DFT results

formula, symmetry, case, method, remark, result
α-Al2O3(0001) slab with a fluorinated surface holding 15.3 F per nm², -, "reaction Al* + F* + HNMe2(g) → Al(NMe2)* + HF(g) at a top Al atom (originally bonded to 3 O and 3 F), surface unit cell of 1.37 nm²", HSE06-D3(BJ)//r2SCAN+rVV10, not checked against measurements, reaction energy of ligand uptake 1.82 eV
N on O's site in amorphous In-Ga-Zn oxide (In:Ga:Zn = 2:3:1), -, "at an O site originally bonded to Ga at 1.91 Å, Zn at 1.95 Å, Zn at 1.98 Å, In at 2.20 Å, Fermi level at the conduction band minimum, against ½N2 and ½O2", HSE06, "a learned potential made the glass; not checked against measurements, and a related check on crystals missed; one site in one model; includes a lasting rearrangement of the glass", "E_form, charge state +1 5.50 eV"
"hydroxylated rutile SnO2(110), with 4.7 terminal OH and 4.7 bridging OH per nm², after adsorbing 4.7 HF per nm²", -, "reaction HF(g) → HF(surface, split or whole), surface unit cell of 1.29 nm²", HSE06//r2SCAN+rVV10, not checked against measurements; sensitive to the slab's thickness, "avg. reaction energy, zero to current coverage -0.96 eV; mean ΔE_rxn from 3.1 nm⁻² up to this coverage -1.02 eV"
cubic diamond (C), -, "Os_C, spin-polarized, total moment 0 μB at charge state 0 and 1 μB at charge state -1", DD-r2SCAN, such values missed their lab check, vertical emission energy for radiative electron capture at charge state 0 0.09 eV; vertical photoionisation energy for electron release from charge state -1 0.68 eV; classical (Franck-Condon) emission energy for radiative hole capture at charge -1 4.91 eV; Franck-Condon photoionization energy for hole release from charge 0 5.49 eV
bixbyite In2O3, Ia-3, "Ga on In's site next to interstitial O, charge 0, on the In site with 6 O at 2.13 to 2.23 Å, atom: Ga with 6 O at 1.91 to 2.24 Å, part of the defect", r2SCAN, -, QTAIM atomic charge of Ga in the ground state 1.96 e
fcc Cu(110) with surface roughness modeled by 0.25 monolayer of extra Cu atoms at randomly chosen lattice positions, -, "averaged over 2 configurations, surface cell area 108 Å²", PBEsol + Boltzmann transport, the same calculation in r2SCAN missed its lab check, "fraction of drift momentum lost in surface scattering, 1 - p (0 if specular) 0.280; one surface's contribution to (ρ − ρ0)d in a thick film, averaged over all current directions 3.67 μΩ cm nm; resistivity size-effect coefficient per surface, Δρ × t, thick-film limit, transport along [1-10] 3.06 μΩ cm nm; resistivity size-effect coefficient per surface, Δρ × t, thick-film limit, transport along [001] 4.28 μΩ cm nm"
conversion of the ring species cyclo[C(CHCH2)CHCHCHCHCH]* to cyclo[C(CHCH)CHCHCHCHCH]* with release of H* onto Ru(10-11), -, -, rev-vdW-DF2, this method missed its lab check, "activation energy (Ea) relative to the adsorbed reactant state 0.42 eV; Ea,app (from the gas-phase reactant) -3.63 eV"
LaPd2In, "P6_3/mmc, hexagonal", r²SCAN geometry, r2SCAN, -, "a-axis ρ₀λ figure of merit in the constant-mean-free-path approximation 11.9 ×10⁻¹⁶ Ω m²; (ρ₀λ)_c, constant mean free path 22.9 ×10⁻¹⁶ Ω m²; resistivity scaling figure of merit ρλ (constant-λ approximation, from orientation-averaged σ) 14.1 ×10⁻¹⁶ Ω m²"
low quartz (SiO2), -, "nearest-neighbor As_Si–v_O pair, total magnetic moment 0 μB for q = +1 and 1 μB for q = 0, metastable configuration at q = +1", HISS, "such barriers missed their lab check, and real ones can be far lower", Marcus barrier height for hole trapping at the defect with charge 0 1.18 eV
PCl3 adsorbed on the clean Rh(111) surface, -, "molecular adsorbate, areal density 1.01 nm⁻²", rev-vdW-DF2, "the same calculation in r2SCAN+rVV10 missed its lab check; at best metastable, as a reacted form is lower in r2SCAN+rVV10", "energy of adsorption, negative when adsorption is favorable -1.98 eV"
Si-N cleavage reaction in the SiN_x wet etch by aqueous NH3 (model cluster Si(NH2)2F-NHSiH3), -, "microsolvated by 3 extra waters, 1 mol/L etchant, associative route", PBE0-D3(BJ)/SMD//B3LYP-D4, "this method missed its lab check; in ωB97M-V/SMD it lies below a neighboring minimum, so is no barrier from that side", ΔG‡ of TS4 (H transfer) measured from the separated reactants at 25 °C 58.7 kJ/mol
"one Al atom on free-standing monolayer 1H-MoTe2 with two Te vacancies, one in each face and as close as they can be", -, -, r2SCAN+rVV10, not checked against measurements; may not be converged; a trap on the path costs more to leave; leaving the opening costs more, barrier to cross the sheet from its landing position 0.22 eV
Pbcn-phase HfO2 supercell with 6.25 La and 6.25 Al substituents per 100 cation sites and 3.12 charge-compensating vacancies per 100 O sites, -, "unstressed, disorder represented by a single Hf28La2Al2O62 quasirandom cell", r2SCAN+rVV10, not checked against measurements; the polar phase is strongly distorted, E − E_Pca2_1 50.4 meV per formula unit
the reaction Mo(OH)* + H* → Mo* + H2O* on Mo(110), -, -, RPBE//rev-vdW-DF2, "the saddle is only one stage's, and another may be higher; DFT didn't follow the whole path", E_act vs. separately adsorbed reactants 1.40 eV
InGaZnO4 (amorphous), -, "O atom (bonded to 3 In and 1 Ga at 1.91 to 2.22 Å), sample 4, generated by quenching, no defect introduced", HSE06 on r2SCAN geometries, such values missed their lab check; a learned potential made the glass, C_Q(¹⁷O) 2.11 MHz
"Ga-substituted Al0.67Sc0.33N in the layered hexagonal phase, kept flat, with Ga at 16.7% cation-site occupancy", -, "epitaxially strained to the (0001) plane of the wurtzite phase at +1% biaxial strain, single Al24Sc16Ga8N48 SQS", r2SCAN+rVV10, -, cell volume normalised by the number of cation sites 21.35 Å³; c/a 1.369; half the trace of the in-plane stress tensor (tensile positive) -18.4 GPa
baddeleyite-type HfO2, -, "Au_Hf, spin-polarized, total moment 1 μB at charge state -2 and 0 μB at charge state -3", DD-r2SCAN + one-dimensional multiphonon theory with HSE06 coupling, "it has rearranged away from the named sites; the carrier changes its orbital on the way; one vibration describes it poorly; such values missed their lab check badly, and real capture can be far faster", "direct multiphonon electron capture cross-section at 300 K, charge state -2 1.1e-23 cm²"
SiH3SiH(a) → SiH3(a) + SiH(a) at the Si-terminated CoSi2(111) surface, -, -, r2SCAN+rVV10//rev-vdW-DF2, not checked against measurements, reaction energy with each species adsorbed separately -0.94 eV
MgAl2O4 spinel, -, B_Mg, r2SCAN, -, nearest-neighbor B-O distance (charge state +1) 1.45 Å; B dopant offset from the lattice site at q = +1 0.47 Å
unsupported 5-cation-layer (111) slab cleaved from ferroelectric o-Hf0.5Zr0.5O2 (Pca21), -, "polar axis c, Hf and Zr in alternate planes, in-plane lattice relaxed, with areas as cut, with 1 × (OH⁻ added on the positive face and H⁺ added on the negative face) per 45 Å² cell", r2SCAN+rVV10, not checked against measurements, CN_eff (cation layer 1 from the polarization's positive face) 6.1; CN_eff (cation layer 2 from the polarization's positive face) 6.7; CN_eff (cation layer 3 from the polarization's positive face) 6.8; CN_eff (cation layer 4 from the polarization's positive face) 6.8; CN_eff (cation layer 5 from the polarization's positive face) 5.9
IrF6 + HI → IrF5I + HF (gas-phase protonolysis), -, -, transition-state theory with Eckart tunneling on PBE0-D3(BJ)//ωB97X-D3(BJ), "the same calculation in ωB97M-V missed its lab check on rates; overstated, as the saddle lies below the reactants; strong spin-orbit coupling is left out", log10(k∞/cm³ molecule⁻¹ s⁻¹) at 100 °C -14.6; log10(k∞/cm³ molecule⁻¹ s⁻¹) at 200 °C -14.0; log10(k∞/cm³ molecule⁻¹ s⁻¹) at 300 °C -13.6; log10(k∞/cm³ molecule⁻¹ s⁻¹) at 400 °C -13.2
amorphous Ga2O3, -, "Ga atom (with a share of the trapped electrons; neighbours O at 1.90, 1.90 and 1.93 Å; nearest metal Ga at 2.60 Å; 1.36 Å from the defect) at an O vacancy (charge 0; the missing O was bonded to 3 Ga; nearest metals Ga at 1.4 Å, Ga at 1.6 Å, Ga at 2.1 Å, Ga at 3.0 Å and Ga at 3.4 Å)", r2SCAN, not checked against measurements; a learned potential made the glass; with the core hole its sign may differ, initial-state Ga 1s core-level shift (CLS) from the mean Ga binding energy in the defect-free film 0.17 eV; initial-state Ga 1s core-level binding energy shift relative to the same atom in the defect-free structure 0.12 eV
MAX-phase V2GaC, -, -, PBEsol, not checked against measurements, square of the intraband plasma energy along the a axis 19.5 eV²; square of the intraband plasma energy along the c axis 8.74 eV²
HfSi2, "Cmcm, orthorhombic", "v_Si, Si site, Wyckoff 4c, nearest neighbor Si, dNN = 2.58 Å", PBEsol + dilute-defect thermodynamics, not checked against measurements, "effective energy of formation of the defect at low temperature, stoichiometric crystal 1.42 eV"
Ir, "Fm-3m, cubic", "B step (close-packed, with a triangular microfacet) on the (111) surface, unreconstructed, monatomic step, from vicinal (331), terrace width 5.5 Å", RPBE on rescaled PBEsol geometries, such dipoles came out smaller than the few measured ones, electric dipole moment of one repeat length of step (positive for work function change ΔΦ < 0) 0.179 D
gas-phase dissociative ionization e⁻ + AlCl2(OMe) → AlCl(OMe) + Cl⁺ + 2 e⁻, -, -, ωB97M-V//ωB97X-D3(BJ), not checked against measurements, "Eth (thermochemical, 0 K) 18.10 eV"
an N dangling bond (backed by three Ga) near the interface of Al2SiO5 on GaN(0001), -, "1.1 Å into the GaN from interface 2, the N face, (000-1), of GaN against Al2SiO5, total charge +1, reaction: among the atoms of N-H + H on an anion, a step that breaks N-H, Al-O, O-H, O-Al, Al-O and Al-O and forms N-H, Al-O, O-Al, Al-O, O-Al and O-H", r2SCAN, "one path at one site in one model; a more direct path may be much lower; an end point may not be fully relaxed; more than one step, with one saddle converged; the path dips below its start; only H's modes are counted; not checked against measurements", "forward-barrier shift from zero-point motion with hydrogen -0.157 eV; ZPE correction to the forward barrier (D) -0.111 eV; ZPE correction to the reverse activation energy (H) -0.160 eV; ZPE correction to the reverse activation energy (D) -0.114 eV; ZPE(final state) − ZPE(initial state), H isotope 0.003 eV; zero-point energy contribution to ΔE of reaction, with deuterium 0.002 eV"
Mo2C, "Pbcn, orthorhombic", Co_C, PBEsol on r2SCAN geometries, not checked against measurements, dissolution energy of Co with bulk Co and diamond as reference states 4.01 eV
wurtzite GaN with Li on 4.17% of the cation sites and Zr on 8.33% of the cation sites, -, "stress-free, one quasi-random Ga42Zr4Li2N48 cell", r2SCAN+rVV10, not checked against measurements, a 3.216 Å; c lattice parameter 5.196 Å
non-crystalline Si3N4 with 4.3 surface NH2 and 4.3 surface NH per square nanometer, -, "reaction N-H* + RuCpEt(CO)2 → N-Ru(C5H5)(CO)2* + C2H6 (RuCpEt(CO)2 = dicarbonyl(cyclopentadienyl)(ethyl)ruthenium), 1.16 nm² surface unit cell", optB88-vdW//r2SCAN+rVV10, r2SCAN+rVV10 missed its lab check on barriers; its edge-sharing tetrahedra may be unusually reactive; one patch of a glass that a learned potential made; the slab has a lower form, "activation barrier relative to the adsorbed state 2.09 eV; transition-state level, with the zero of energy at the separated reactants 1.16 eV"
"ionizing electron–P(OH)2 collision in the gas phase that yields the P(OH) cation, a neutral OH fragment and 2 free electrons", -, -, ωB97M-V//ωB97X-D3(BJ), not checked against measurements, "Eth (thermochemical, 0 K) 12.42 eV"
"2H-WSe2:Re (P63/mmc, [Re] = 6.7×10²⁰ cm⁻³, 4.17% of W sites)", -, "bulk layered crystal, periodic array of neutral dopants, at the undoped r2SCAN+rVV10 lattice, site symmetry mm2, no spin-orbit coupling", LAK on r2SCAN+rVV10 geometries, "not checked against measurements; another form is close in energy, and other methods may prefer it; one dopant per cell can't show mixed charge states", ratio of free-carrier concentration in the host bands to dopant concentration 0.00